DFT results

GGA-PBEsol run on ordered Mg₀.₄Cd₀.₆Te (I4̄m2), uniaxial [100] strain of +1.6% finished: wavenumber of the lowest-lying optical phonon at the Brillouin zone centre (negative if imaginary) = 28.46 1/cm
optB88-vdW run on Cs₂BaSn₂Te₄ (C2/m) finished: wavenumber of the lowest-lying optical phonon at the Brillouin zone centre (negative if imaginary) = 35.10 1/cm
GGA-PBEsol run on cassiterite (tin(IV) oxide), (100) biaxial strain, ε_∥ = -3.6%, ε_⊥ = 0 finished: wavenumber of the lowest-lying optical phonon at the Brillouin zone centre (negative if imaginary) = 123.7 1/cm
DFT-LDA run on In2BiTe (R-3m) finished: wavenumber of the lowest-lying optical phonon at the Brillouin zone centre (negative if imaginary) = 71.51 1/cm
PET-OMat-S (machine-learned potential) run on Pb₃S₂Se (C2/c) finished: wavenumber of the lowest-lying optical phonon at the Brillouin zone centre (negative if imaginary) = 14.29 1/cm
SevenNet-0 (machine-learned potential) run on Pb2SnSe2Te (P-3m1), +3% biaxial strain in the (10-10) plane finished: wavenumber of the lowest-lying optical phonon at the Brillouin zone centre (negative if imaginary) = -52.42 1/cm
PET-MAD-S 1.6 (machine-learned potential) run on Ta₃RuN₄ (P3̄m1) finished: wavenumber of the lowest-lying optical phonon at the Brillouin zone centre (negative if imaginary) = 99.27 1/cm
r²SCAN+rVV10 run on mercury dibromide (P3m1) finished: wavenumber of the lowest-lying optical phonon at the Brillouin zone centre (negative if imaginary) = 12.55 1/cm